First-principles data

RbTlNpF6 (P-31c) / r2SCAN+U / other spins edge below the valence band top: 1.35 eV / other spins edge above the conduction band bottom: 0.24 eV
C2H6MnO6 (P21/c) / r2SCAN+U+rVV10 / log moment slope with log volume: 0.01 / hydrostatic bulk modulus: 23.9 GPa
PaVCo2H6 (R-3m) / r2SCAN / mean Bader basin volume (Pa): 18.0 Å³ / mean Bader basin volume (V): 9.2 Å³ / mean Bader basin volume (Co): 12.1 Å³ / mean Bader basin volume (H): 4.5 Å³
Ba2Au4GaSn3 (P-4m2) / r2SCAN / mean Bader charge (Ba): 1.31 e / mean Bader charge (Au): -0.97 e / mean Bader charge (Ga): 0.27 e / mean Bader charge (Sn): 0.33 e
Cs2USCl5 (I4mm) / r2SCAN+U / electron density of states mass: 14 m_e / effective density of conduction states at 300 K: 1.3e+21 per cm³ / distance to the next conduction band of its spin: 0.00 eV / hole mass: 5.4 m_e / hole density of states mass: 6.6 m_e / effective density of valence states at 300 K: 4.2e+20 per cm³
La2CrC2 (C2/m) / r2SCAN / states at the Fermi level: 0.35 per eV per atom
CaBiRh2O6 (R3) / HSE06 / sizes of the largest moments within atomic spheres (Rh): 0.15 μB / sizes of the largest moments within atomic spheres (O): 0.14 μB
CaZn2AlSi (I-4m2) / r2SCAN / interband ε2 (3 eV): 19 / interband ε2 (5 eV): 6.3